The Be–Si complex (Be_Ga–Si_Ga) in wurtzite gallium nitride (charge 0, Cs symmetry, local vibrational mode: the highest of 9, mainly a stretch of N-Si) was studied in RPBE at r2SCAN's lattice, where its harmonic wavenumber equals 797 cm-1.
Within ωB97M-V//ωB97X-D3(BJ), the vapor-phase conversion of SiH2I2 and TiCl4 into SiHClI2 and TiHCl3 by exchange of ligands (remark: not checked against measurements; part of the path wasn't followed, so the barrier may be higher) is found to have a transition-state enthalpy at 298 K (relative to the separated reactants, singlet path) of 110.6 kJ/mol.
Within harmonic transition-state theory on r2SCAN+rVV10//rev-vdW-DF2, the reaction Al(N(CH3)2)F2* → Al(N(CH3)2)F* + F* on Al-terminated D023-ZrAl3(110) (remark: the same calculation in rev-vdW-DF2 missed its lab check on barriers) is found to have a log10 of the forward rate constant in s⁻¹ (200 °C) of 7.2, a log10 of the forward rate constant in s⁻¹ (300 °C) of 8.2, a log10 of the forward rate constant in s⁻¹ (400 °C) of 9.0, a log10 of the backward rate constant in s⁻¹ (300 °C, per site at unit coverages) of 10.5 and a log10 of the reaction probability per collision from the gas (300 °C) of 0.0.
solid Cr(tBu-amd)2(C4H6N3) (C4H6N3 has SMILES Cc1n[n-]c(C)n1) (molecular crystal, space group C2/c, Z = 2 in the primitive cell) was studied in r2SCAN+rVV10//rev-vdW-DF2 (remark: the same calculation in rev-vdW-DF2 missed its lab check on differences between like compounds), where its static sublimation energy (no vibrations) equals 153.4 kJ/mol and its sublimation enthalpy at 298 K equals 148.6 kJ/mol.
The band of the O-H stretch of weakly hydrogen-bonded OH bonded to Hf and Si (one mode per cell) at the reacting site after the step O-HfBr3* + NH3 → O-HfBr2(NH2)* + HBr (earlier: HfBr4 binds at O-H and loses Br as HBr) on α-cristobalite SiO2(101) with 4.9 single silanols per nm² (1.6 nm² cell) was studied in r2SCAN+rVV10 (remark: such values missed their lab check in r2SCAN+rVV10; the product may have lower forms), where its harmonic wavenumber equals 3659 cm-1 and its harmonic wavenumber with D in place of H equals 2664 cm-1.
the aqueous-phase oxidation of SiH2(GeH3)-GeH3 (a model cluster for SiGe) with HOCl at the Si-Ge bond (concerted oxidation with 3 additional explicit waters, etchant concentration 1 mol L⁻¹) was studied in PBE0-D3(BJ)/SMD//B3LYP-D4 (remark: this method missed its lab check; only the oxidant's O transfer was searched, and its Cl transfer may be much faster; ωB97M-V's barriers for Ge and SiGe are far above those from measured etch rates), where its Gibbs energy barrier at 25 °C (largest rise from the reactants or any minimum reached first) equals 89.1 kJ/mol and its log10 of the Eyring rate per bond in s⁻¹ (25 °C, 1 mol/L of etchant) equals -2.8.
A native Si interstitial (Si_i) in 4H-silicon carbide (P6_3mc) (4H polytype, charge +1, spin 1/2, about C1 symmetry, nucleus: C with 5 Si at 1.86 to 2.04 Å, 2.0 Å from the atom with the most spin) was studied in hybrid DFT (HSE06) (remark: this charge is never the stable one; probably depends on the cell's size; sensitive to the k-mesh; rough, as it's sensitive to the k-mesh), where its isotropic ¹³C hyperfine coupling a equals 69.4 MHz and its axial ¹³C hyperfine coupling b (A∥ = a + 2b) equals -1.07 MHz.
The reaction O-Hf(C5H5)(NMe2)2* + H2O → O-Hf(C5H5)(NMe2)(OH)* + HNMe2 (co-reactant's ligand exchange; following O-H* + HfCp(NMe2)3 → O-Hf(C5H5)(NMe2)2* + HNMe2; the grafted Hf is bonded to one O and one OH of the surface) on non-crystalline HfO2 with 6.7 surface OH per nm² (1.19 nm² supercell) was studied in transition-state theory on rev-vdW-DF2//r2SCAN+rVV10 (remark: r2SCAN+rVV10 missed its lab check on barriers; a higher saddle may lie on the way; one patch of a glass that a learned potential made; the barrier may be largely the molecule's release from another site), where its log10 of the rate constant of crossing the barrier in s⁻¹ (from the adsorbed state, 300 °C) equals 6.9 and its log10 of the rate constant of crossing the barrier in s⁻¹ (from the adsorbed state, 400 °C) equals 7.7.
CH3CH2CH2CH2* ⟶ CH3CH2CH2CH* + H* on the Si-terminated ZrSi2(021) surface (c < a < b) was studied in rev-vdW-DF2 (remark: not checked against measurements), where its reaction energy (each species adsorbed separately) equals 0.35 eV.
Y on Al's site next to a vacancy of N in wurtzite AlN (P63mc) (charge +3, atom: N with 3 Al at 1.87 to 1.88 Å and 1 Y at 2.14 Å, 2.1 Å from the defect) was studied in r2SCAN ΔSCF (remark: such values missed their lab check), where its core-level N 1s binding-energy shift (relative to the perfect crystal) equals 0.82 eV, its initial-state part of the N 1s shift (relative to the perfect crystal) equals 1.04 eV and its final-state (screening) part of the N 1s shift (relative to the perfect crystal) equals -0.22 eV.
Within hybrid DFT (HSE06), an Ir dopant on an Al site (Ir_Al) in monoclinic ordered Ga0.125Al0.875N (Cm) (atomically ordered alloy, substitution at the 4b Wyckoff site, 4 neighbouring N atoms, average site–N distance 1.89 Å) is found to have an emission width at 300 K (electron capture at charge +1) of 0.60 eV.
a bilayer of GaSe-type GaInSe2 (Se-Ga-In-Se from the bottom) with its upper layer shifted 5/12 of the cell's long diagonal from AbbA AbbA stacking (sites lettered from the bottom, anions in capitals, AbbA BccB is at 1/3) was studied in r2SCAN+rVV10 (remark: not checked against measurements), where its energy relative to AbbA BccB stacking equals 9.53 meV per unit cell, its interlayer spacing between the facing atomic planes equals 3.274 Å and its electrostatic potential step (vacuum above minus below) equals -494.9 mV.
the TS for gas-phase activation of NH3 by Ru(CH2CHCH2)2 via oxidative addition to form RuH(CH2CHCH2)2(NH2) (singlet reaction channel) was studied in ωB97X-D3(BJ), where its magnitude of the imaginary frequency equals 1051 cm-1 and its total Hirshfeld charge on the first reactant's atoms equals 0.08 e.
Within DFT (r2SCAN), silver impurity atoms dissolved in cubic Nb (niobium) (Im-3m) (remark: this method missed its lab check) is found to have an equilibrium activation energy of diffusion as an interstitial, from its most stable site of 3.79 eV.
Within r2SCAN with HSE06 band edges, a Sn dopant on an Al site (Sn_Al) in cubic ordered AlSb0.125As0.875 (F-43m) (ordered alloy, 16e Wyckoff site, 4-fold As coordination, average bond length 2.48 Å, defect-favouring growth limit, μ_Sn = -0.04 eV and μ_Al = -0.54 eV referenced to the pure elements) (remark: not checked against measurements) is found to have a formation energy with Fermi level at valence band top (charge +1) of -0.14 eV, a formation energy with Fermi level at valence band top (charge -1) of 3.38 eV and a formation energy with Fermi level in mid gap of 0.68 eV.
A Ga atom (bonded to 4 O at 1.83 to 1.97 Å) in amorphous indium gallium oxide with an atomic In:Ga ratio of 1:5 (non-defective cell, melt-quench realization 7) was studied in r2SCAN with semicore states (remark: such values missed their lab check; a learned potential made the glass; the sign means little, as η is near 1), where its quadrupole coupling C_Q of ⁷¹Ga equals 14.2 MHz.
Within PBEsol (partly with r2SCAN force constants) + T-matrix and Boltzmann transport, a K dopant on a Si site (K_Si) in β-silicon nitride (1E20 defects/cm3 of charge -3, K shifted off its lattice site (interstitial-like, adjacent vacancy), phonon scattering by carriers not included) (remark: the same calculation in r2SCAN missed its lab check on dopants that give free carriers; the defect's scattering is probably a little low; this method makes the pure crystal's conductivity far too high; rough, as a distortion around the defect is nearly unstable) is found to have a lattice thermal conductivity at 300 K (perpendicular to c) of 51.8 W/(m K) and a lattice thermal conductivity at 300 K (along c) of 86.3 W/(m K).
Within DFT (PBEsol), the band of the scissor of CH2 bonded to two C (mixed with the antisymmetric deformation of CH3 bonded to C; one mode per cell) at the reacting site after the step O-H* + Si(nPr)Cl3 → O-Si(nPr)Cl2* + HCl on α-Al2O3(0001) (hydroxylated, bridging OH: 15.3 nm⁻²) (1.4 nm² surface cell) (remark: not checked against measurements; the product may have lower forms; rough, from few k-points) is found to have an infrared intensity (per cell, summed over both in-plane directions) of 7.7 km/mol.
the elementary step CH3CH2O* + * → CH3CHO* + H* on Pt(111) was studied in rev-vdW-DF2, where its C-H distance in the transition state (breaking bond) equals 1.42 Å, its magnitude of the transition state's imaginary frequency (rigid slab) equals 567 cm-1, its net Bader charge on the adsorbate in the transition state equals -0.11 e and its zero-point correction to the forward barrier equals -0.17 eV.
Fe migration by the interstitial mechanism in Hf (P63/mmc) was studied in RPBE on r2SCAN geometries (remark: not checked against measurements), where its solution energy at the highest saddle (against bulk Fe) equals 1.74 eV.
cubic InAs (indium arsenide) (F-43m) (under (111)[1-10] shear, all other stress components relaxed) was studied in DFT (r2SCAN), where its stiffness of the softest long-wavelength acoustic wave (at 28% shear strain) equals 3.1 GPa.
an O vacancy with 2 H added, near the interface between amorphous HfO2 and the amorphous SiO2 beneath it (model 2) (d_int = 0.3 Å (in a-HfO2, from interface #1)) was studied in hybrid DFT (HSE06) (remark: one site in one model; a metastable level; this method missed its lab check), where its transition level above valence band of amorphous HfO2 (+1/0) equals 1.77 eV.
a 6-layer stack of BN in Ab Bc Ca Ab Ca Bc stacking (site letters run upward through the stack, cations lowercase and anions uppercase) was studied in r2SCAN+rVV10 (remark: not checked against measurements), where its mean electrostatic potential at layer 5's atoms minus layer 4's (from the bottom) equals -122.5 mV, its electron transfer upward from layer 4 to layer 5 equals 3.24 ×10¹² cm⁻², its mean electrostatic potential at layer 6's atoms minus layer 5's (from the bottom) equals -143.2 mV and its electron transfer upward from layer 5 to layer 6 equals 3.27 ×10¹² cm⁻².
m-phase Hf0.5Zr0.5O2 (P21/c) containing lanthanum at 6.25% and tungsten at 3.12% of all cations (no applied stress, one SQS realization with cell contents Zr15Hf14La2WO64) was studied in r2SCAN+rVV10 (remark: not checked against measurements), where its Hill bulk modulus equals 150 GPa and its Hill shear modulus equals 86 GPa.
Within RPBE//rev-vdW-DF2, the reaction Co(tmeda)Cl2* → Co(tmeda)Cl* + Cl* on Si-terminated CoSi2(111) precovered with 8.1 Cl per nm² (1.49 nm² cell, tmeda: tetramethylethylenediamine) (remark: the barrier may be far too high, as the path may not begin at the reactant's lowest pose; the surface itself rearranges; only an estimate, as no saddle converged) is found to have an energy of the transition state relative to the gas-phase reactant of 2.29 eV.
Within optB88-vdW//rev-vdW-DF2, the reaction HI* → H* + I* on Rh(111) precovered with 1.9 (EtCp) per nm² (supercell area of 1.57 nm²) (remark: the same calculation in rev-vdW-DF2 missed its lab check on clean surfaces' barriers; the saddle is mainly another motion than the bond's breaking) is found to have an activation barrier from the adsorbed reactant of 0.08 eV and a reverse activation barrier from the separately adsorbed products of 2.10 eV.
Within RPBE, a single Al adatom on W(100) (remark: the same calculation in r2SCAN+rVV10 missed its lab check on barriers) is found to have a hopping diffusion barrier in the easiest direction of 1.272 eV, a hopping diffusion barrier in the second easiest direction of 1.565 eV and a barrier for exchange with a surface atom of 1.743 eV.
adsorbed Al(CH3)3Cl on the Al/Cu-terminated (001) facet of the η2 phase of CuAl (lattice parameters a > c > b) was studied in r2SCAN+rVV10//rev-vdW-DF2 (remark: the same calculation in rev-vdW-DF2 missed its lab check), where its formation energy (against Al(s), CH4(g), HCl(g) and H2(g)) equals -0.83 eV.
the reaction CH3CH2I* → CH2CH2I* + H* on Mo(110) precovered with 8.9 Cl per nm² (1.12 nm² cell) was studied in harmonic transition-state theory on r2SCAN+rVV10//rev-vdW-DF2 (remark: the same calculation in rev-vdW-DF2 missed its lab check on clean surfaces' barriers; the layer rearranges into a higher form than its reference, and a lower one may exist; the barrier may be too high, as the path starts above the reactants' lowest state), where its log10 of the backward rate constant in s⁻¹ (300 °C, per site at unit coverages) equals 8.5.
Within HSE06 on r2SCAN geometries, an O atom (bonded to 1 In, 2 Ga and 1 Zn; 3.46 Å from the defect) at interstitial H (charge +1; as a hydroxyl; nearest metals In at 2.6 Å, Zn at 2.7 Å, In at 2.8 Å, Zn at 2.9 Å and In at 3.0 Å) in amorphous In-Ga-Zn oxide (In:Ga:Zn = 1:2:1) (remark: such values missed their lab check; a learned potential made the glass; the sign means little, as η is near 1) is found to have a quadrupole coupling C_Q of ¹⁷O of 2.80 MHz.
An O vacancy (charge 0; 0.9 Å into the amorphous HfO2 from the SiO2/HfO2 interface nearest the channel's upper face; nearest its centre are Hf at 1.9 Å, Hf at 2.1 Å and Hf at 2.1 Å) in a stack of HfO2-on-SiO2 dielectric stack on the (110) surface of silicon was studied in PBEsol on HSE06 geometries (remark: atoms' shifts narrowly missed their lab check; one small model of the interface), where its initial-state O 1s binding-energy shift caused by the defect (one atom 3.6 Å from the defect's centre) equals -0.03 eV and its initial-state O 1s binding-energy shift caused by the defect (one atom 3.7 Å from the defect's centre) equals -0.04 eV.
cyclo[CCHCHCHCHCH]* → CHCHCHCHCHC* on the Al/Ru-terminated (110) surface of RuAl was studied in harmonic transition-state theory on r2SCAN+rVV10//rev-vdW-DF2 (remark: the same calculation in rev-vdW-DF2 missed its lab check on barriers; the slab's lower magnetic state isn't used), where its log10 of the forward rate constant in s⁻¹ (200 °C) equals 8.6, its log10 of the forward rate constant in s⁻¹ (300 °C) equals 9.4, its log10 of the forward rate constant in s⁻¹ (400 °C) equals 10.0 and its log10 of the backward rate constant in s⁻¹ (300 °C) equals 6.9.